Task: estimate the r²SCAN+rVV10 result for XeF2 adsorbed on bare Cu(111) (coverage 1.14 per nm², reacted: split into Xe (unbound) and 2 × F (on Cu), 2 Xe-F bonds opened) (remark: this method missed its lab check).
Answer: reactive adsorption energy from the gas (negative if exothermic) -5.19 eV

Q: What does PBE0-D3(BJ)/SMD//B3LYP-D4 with no outer waters give for the aqueous conversion of [NbO(O2)(OH)2(H2O)2]⁻ (distorted pentagonal bipyramidal, singlet, ligand bound by 2 O) to [NbO(O2)(OH)2]⁻ (trigonal bipyramidal, singlet, ligand bound by 2 O) (balanced by liquid water; ligand, in any protonation state: peroxide) (remark: not checked against measurements)?
A: The ΔG⦵ at 25 °C is -26.6 kJ mol⁻¹.

Q: What does rev-vdW-DF2//r²SCAN+rVV10 give for the reaction Ru(C6H6)(chd) → Ru(chd)* + C6H6* (Ru(C6H6)(chd) = (benzene)(1,3-cyclohexadiene)ruthenium) at a full inhibitor layer of aniline (bound by aniline → C6H6N* + ½ H2; 4.5 per nm²) on bare TiN(100) surface (A = 1.78 nm² per cell) (remark: not checked against measurements; a structure isn't fully relaxed; from a constrained structure, not a true saddle)?
A: The transition-state energy referenced to the reactants at infinite separation is 6.21 eV, the activation barrier relative to the adsorbed state is 6.70 eV and the E_TS(inhibited) − E_TS(uninhibited), each at its best site is 6.90 eV.

Q: What does transition-state theory on ωB97M-V//r²SCAN+rVV10 give for the reaction O-[C4H12NSi]* + HfCl4 → O-HfCl3* + [C4H12NSi]Cl at a full inhibitor layer of bis(dimethylamino)dimethylsilane (bound by SiMe2(NMe2)2 + H* → SiC4H12N* + C2H7N; 2.0 per nm²) on β-Si3N4(0001) surface with OH and NH densities of 6.0 and 6.0 nm⁻², respectively (1.50 nm² supercell, gas pressure 10 Pa) (remark: not checked against measurements; the slab has a lower form; with estimated vibrations)?
A: The log10 of the net rate per site in s⁻¹ at 150 °C, ignoring competing reactions is -17.1, the log10 of the net rate per site in s⁻¹ at 250 °C, ignoring competing reactions is -14.0 and the log10 of the net rate per site in s⁻¹ at 350 °C, ignoring competing reactions is -11.9.